DFT results

We ran HSE06 on r²SCAN geometries on an O atom (bonded to 2 In and 1 Ga; 3.30 Å from the defect) at an O vacancy (charge +2; the missing O was bonded to 1 In and 2 Ga; nearest metals Ga at 2.0 Å, Ga at 2.3 Å, In at 2.5 Å, Ga at 2.9 Å and Ga at 3.1 Å) in amorphous oxide of In and Ga in the atomic ratio 1:2 (remark: such values missed their lab check; a learned potential made the glass) and found that its oxygen-17 quadrupolar coupling C_Q is 4.48 MHz.

When an O atom (bonded to 1 In and 2 Ga; 1.92 Å from the defect) at an O vacancy holding two H (charge +2; as one H on metal and a hydroxyl; the missing O was bonded to 2 In and 2 Ga; nearest metals Ga at 2.0 Å, In at 2.3 Å, Ga at 2.3 Å, In at 3.0 Å and In at 3.3 Å) in amorphous In-Ga oxide (In:Ga = 1:1) is calculated with DFT-r2SCAN (remark: such values missed their lab check; a learned potential made the glass), the oxygen-17 quadrupolar coupling C_Q is 3.94 MHz and the EFG asymmetry parameter η is 0.42.

When an O atom (bonded to 1 Ga and 2 Zn; 3.18 Å from the defect) at interstitial H (charge +1; as a hydroxyl; nearest metals Zn at 2.3 Å, Zn at 2.5 Å, Ga at 2.6 Å, Zn at 2.8 Å and Zn at 2.9 Å) in amorphous oxide of Ga and Zn in the atomic ratio 1:2 is calculated with HSE06 on r²SCAN geometries (remark: such values missed their lab check; a learned potential made the glass), the oxygen-17 quadrupolar coupling C_Q is 5.07 MHz.

We ran LAK on r²SCAN geometries on an O atom (bonded to 1 Ga and 2 Zn; 2.87 Å from the defect) at interstitial H (charge -1; as H on metal; nearest metals Zn at 1.6 Å, Zn at 2.2 Å, Zn at 2.4 Å, Zn at 2.8 Å and Ga at 2.8 Å) in amorphous oxide of Ga and Zn in the atomic ratio 1:1 (remark: such values missed their lab check; a learned potential made the glass; usually not the lowest form at this charge; includes a lasting rearrangement of the glass) and found that its oxygen-17 quadrupolar coupling C_Q is -4.23 MHz.

When an O atom (bonded to 2 In and 2 Zn; 1.64 Å from the defect) at an O vacancy holding two H (charge +2; as one H on metal and a hydroxyl; the missing O was bonded to 3 In and 1 Zn; nearest metals In at 2.1 Å, In at 2.2 Å, Zn at 2.7 Å, In at 2.7 Å and Zn at 2.9 Å) in amorphous multicomponent oxide with In, Ga and Zn cations in a mole ratio of 3:1:1 is calculated with DFT-r2SCAN (remark: such values missed their lab check; a learned potential made the glass), the oxygen-17 quadrupolar coupling C_Q is -2.82 MHz and the EFG asymmetry parameter η is 0.89.

When an O atom (bonded to 3 In and 1 Zn at 2.02 to 2.25 Å) in amorphous In-Ga-Zn oxide (In:Ga:Zn = 4:1:1) (defect-free, quenched sample 5) is calculated with r²SCAN with semicore states (remark: such values missed their lab check; a learned potential made the glass), the oxygen-17 quadrupolar coupling C_Q is -1.61 MHz.

We ran LAK on r²SCAN geometries on an O atom (bonded to 4 In; 2.56 Å from the defect) at an O vacancy (charge +2; the missing O was bonded to 4 In; nearest metals In at 2.2 Å, In at 2.4 Å, In at 2.6 Å, Ga at 2.7 Å and In at 2.8 Å) in amorphous multicomponent oxide with In, Ga and Zn cations in a mole ratio of 2:3:1 (remark: such values missed their lab check; a learned potential made the glass) and found that its oxygen-17 quadrupolar coupling C_Q is -2.56 MHz.

When an O atom (bonded to 2 In and 1 Zn; 3.61 Å from the defect) at interstitial H (charge +1; as a hydroxyl; nearest metals Zn at 2.4 Å, Zn at 2.4 Å, Zn at 2.5 Å, Zn at 2.8 Å and Zn at 2.8 Å) in amorphous In-Zn oxide (In:Zn = 1:5) is calculated with DFT-r2SCAN (remark: such values missed their lab check; a learned potential made the glass), the oxygen-17 quadrupolar coupling C_Q is 4.98 MHz and the EFG asymmetry parameter η is 0.17.

When an O atom (bonded to 1 In and 2 Ga at 1.83 to 2.22 Å) in amorphous multicomponent oxide with In, Ga and Zn cations in a mole ratio of 1:3:2 (defect-free, quenched sample 8) is calculated with r²SCAN with semicore states (remark: such values missed their lab check; a learned potential made the glass), the oxygen-17 quadrupolar coupling C_Q is 4.64 MHz.

When an O atom (bonded to 2 Ga and 1 Zn; 2.92 Å from the defect) at interstitial H (charge -1; as H on metal; nearest metals Ga at 1.5 Å, Zn at 2.0 Å, Ga at 3.0 Å, Ga at 3.3 Å and Ga at 3.3 Å) in amorphous oxide of Ga and Zn in the atomic ratio 5:1 is calculated with LAK on r²SCAN geometries (remark: such values missed their lab check; a learned potential made the glass; usually not the lowest form at this charge; includes a lasting rearrangement of the glass), the oxygen-17 quadrupolar coupling C_Q is -5.40 MHz.

When an O atom (bonded to 1 In, 1 Ga and 2 Zn at 1.87 to 2.18 Å) in amorphous InGaZnO4 cooled from the melt at 3 K/ps (defect-free, quenched sample 6) is calculated with LAK on r²SCAN geometries (remark: such values missed their lab check; a learned potential made the glass), the oxygen-17 quadrupolar coupling C_Q is -2.12 MHz.

We ran HSE06 on r²SCAN geometries on an O atom (bonded to 2 Ga and 2 Zn; 3.05 Å from the defect) at interstitial H (charge -1; as a hydroxyl; nearest metals Ga at 2.4 Å, Ga at 2.6 Å, Zn at 2.7 Å, Ga at 2.8 Å and In at 3.0 Å) in amorphous multicomponent oxide with In, Ga and Zn cations in a mole ratio of 1:4:1 (remark: such values missed their lab check; a learned potential made the glass; it may ionize in a larger cell; metals trap two of the electrons, and in HSE06 such forms are almost never as stable as charge +1) and found that its oxygen-17 quadrupolar coupling C_Q is 1.48 MHz.

When an O atom (bonded to 3 In and 1 Ga; 3.64 Å from the defect) at interstitial H (charge -1; as H on metal; nearest metals Ga at 1.7 Å, In at 2.2 Å, In at 2.8 Å, Ga at 2.9 Å and Ga at 3.1 Å) in amorphous oxide of In and Ga in the atomic ratio 2:1 is calculated with LAK on r²SCAN geometries (remark: such values missed their lab check; a learned potential made the glass; the structure isn't a minimum in HSE06; usually not the lowest form at this charge), the oxygen-17 quadrupolar coupling C_Q is -3.26 MHz.

We ran HSE06 on r²SCAN geometries on an O atom (bonded to 2 In, 1 Ga and 1 Zn; 2.89 Å from the defect) at an O vacancy (charge +2; the missing O was bonded to 3 In and 1 Zn; nearest metals In at 2.3 Å, In at 2.3 Å, Zn at 2.5 Å, In at 2.5 Å and Ga at 3.4 Å) in amorphous multicomponent oxide with In, Ga and Zn cations in a mole ratio of 3:2:1 (remark: such values missed their lab check; a learned potential made the glass; includes a lasting rearrangement of the glass) and found that its oxygen-17 quadrupolar coupling C_Q is 2.99 MHz.

We ran LAK on r²SCAN geometries on an O atom (bonded to 3 In and 1 Zn at 1.96 to 2.37 Å) in amorphous oxide of In and Zn in the atomic ratio 2:1 (defect-free, quenched sample 6) (remark: such values missed their lab check; a learned potential made the glass) and found that its oxygen-17 quadrupolar coupling C_Q is 3.82 MHz.

When an O atom (bonded to 1 Ga and 3 Zn; 3.25 Å from the defect) at an O vacancy holding one H (charge +1; as H on metal; the missing O was bonded to 4 Zn; nearest metals Zn at 1.8 Å, Zn at 1.9 Å, Zn at 2.6 Å, Zn at 2.7 Å and Zn at 3.1 Å) in amorphous oxide of Ga and Zn in the atomic ratio 1:5 is calculated with DFT-r2SCAN (remark: such values missed their lab check; a learned potential made the glass; the sign means little, as η is near 1), the oxygen-17 quadrupolar coupling C_Q is 2.85 MHz and the EFG asymmetry parameter η is 0.96.

We ran DFT-r2SCAN on an O atom (bonded to 2 Ga and 1 Zn; 3.47 Å from the defect) at interstitial H (charge -1; as a hydroxyl; nearest metals Ga at 2.5 Å, Zn at 2.5 Å, Ga at 2.5 Å, Ga at 2.7 Å and Ga at 2.8 Å) in amorphous oxide of Ga and Zn in the atomic ratio 2:1 (remark: such values missed their lab check; a learned potential made the glass; metals trap two of the electrons) and found that its oxygen-17 quadrupolar coupling C_Q is 4.50 MHz and its EFG asymmetry parameter η is 0.41.

We ran r²SCAN with semicore states on an O atom (bonded to 4 In at 2.04 to 2.33 Å) in amorphous oxide of In and Zn in the atomic ratio 5:1 (defect-free, quenched sample 7) (remark: such values missed their lab check; a learned potential made the glass) and found that its oxygen-17 quadrupolar coupling C_Q is 2.79 MHz.

When an O atom (bonded to 2 Ga and 2 Zn; 3.05 Å from the defect) at an O vacancy (charge +2; the missing O was bonded to 1 Ga and 3 Zn; nearest metals Zn at 1.7 Å, Ga at 2.3 Å, Ga at 2.6 Å, Zn at 2.8 Å and Zn at 2.8 Å) in amorphous multicomponent oxide with In, Ga and Zn cations in a mole ratio of 1:3:6 is calculated with LAK on r²SCAN geometries (remark: such values missed their lab check; a learned potential made the glass; includes a lasting rearrangement of the glass; the sign means little, as η is near 1), the oxygen-17 quadrupolar coupling C_Q is -1.68 MHz.

When an O atom (neighbours Ga at 1.86 Å (which has 5 O), Ga at 1.90 Å (4 O), Zn at 2.03 Å (5 O); 2.73 Å from the defect) at interstitial H (charge -1; as H on metal; nearest metals Ga at 1.6 Å, Ga at 1.8 Å, Ga at 2.8 Å, In at 3.0 Å and Ga at 3.2 Å) in amorphous multicomponent oxide with In, Ga and Zn cations in a mole ratio of 1:2:1 is calculated with LAK on r²SCAN geometries (remark: such values missed their lab check; a learned potential made the glass; usually not the lowest form at this charge), the oxygen-17 quadrupolar coupling C_Q is 4.25 MHz and the EFG asymmetry parameter η is 0.21.

When an O atom (bonded to 3 Ga; 2.53 Å from the defect) at an O vacancy holding one H (charge -1; as H on metal; the missing O was bonded to 1 In and 2 Ga; nearest metals Ga at 1.3 Å, Ga at 2.0 Å, In at 2.2 Å, Ga at 3.5 Å and Ga at 3.6 Å) in amorphous oxide of In and Ga in the atomic ratio 1:5 is calculated with DFT-r2SCAN (remark: such values missed their lab check; a learned potential made the glass; metals trap two of the electrons, and in HSE06 such forms are almost never as stable as charge +1), the oxygen-17 quadrupolar coupling C_Q is 4.45 MHz and the EFG asymmetry parameter η is 0.74.

We ran HSE06 on r²SCAN geometries on an O atom (bonded to 4 In; 2.59 Å from the defect) at interstitial H (charge -1; as H on metal; nearest metals In at 1.9 Å, In at 2.0 Å, Ga at 2.7 Å, In at 3.2 Å and In at 3.2 Å) in amorphous In-Ga oxide (In:Ga = 3:1) (remark: such values missed their lab check; a learned potential made the glass; usually not the lowest form at this charge; includes a lasting rearrangement of the glass) and found that its oxygen-17 quadrupolar coupling C_Q is 2.66 MHz.

When an O atom (bonded to 4 Zn; 3.08 Å from the defect) at an O vacancy (charge 0; the missing O was bonded to 2 Ga and 1 Zn; nearest metals Ga at 1.5 Å, Ga at 1.7 Å, Zn at 2.0 Å, Zn at 3.5 Å and Ga at 3.6 Å) in amorphous multicomponent oxide with In, Ga and Zn cations in a mole ratio of 1:1:2 is calculated with DFT-r2SCAN (remark: such values missed their lab check; a learned potential made the glass), the oxygen-17 quadrupolar coupling C_Q is 2.03 MHz and the EFG asymmetry parameter η is 0.57.

We ran LAK on r²SCAN geometries on an O atom (bonded to 4 In at 2.14 to 2.20 Å) in amorphous In2O3 (defect-free, quenched sample 6) (remark: such values missed their lab check; a learned potential made the glass) and found that its oxygen-17 quadrupolar coupling C_Q is 1.27 MHz.